Simulation summary

According to r²SCAN, F1 Hf1 N1 (space group P2_1/m) (species: O2, start: crystal) (remark: the crystal is unstable) has an energy released on O2 uptake of 7.86 eV per molecule.